Simulation summary

Crystal, Symmetry, Case, Functional, Remark, Result
Ag5NiTi4, No. 123, -, r2SCAN, the magnetic order is undecided, magnetization M 0.00 μB per atom
Sn4RhLa5, No. 63, neutral Sn vacancy defect, r2SCAN, -, change in net magnetic moment per vacancy 0.28 Bohr magnetons
Zr8Hf7BiO32, No. 35, -, HSE06, -, computed Eg 2.18 eV
La4Si4O13, No. 4, -, r2SCAN, -, mean atomic volume 14.6 Å³ per atom
calcite-type strontium carbonate, No. 167, -, r²SCAN+U, -, magnetization M 0.00 μB per atom
Co3Pr2Ge5, No. 72, -, r2SCAN, -, formation enthalpy -0.52 eV/atom
Sn2Pd3La3, No. 63, -, r2SCAN, the magnetic order is undecided, largest local moment 0.08 Bohr magnetons; saturation magnetisation μ_0M_s 0.04 T; abs((N_↑ − N_↓)/(N_↑ + N_↓)) at EF 18 %
Tc2Ta5Y15Ce2O42, No. 1, -, r2SCAN, the magnetic order is undecided, largest local moment 2.30 Bohr magnetons; saturation magnetisation μ_0M_s 0.11 T; abs((N_↑ − N_↓)/(N_↑ + N_↓)) at EF 100 %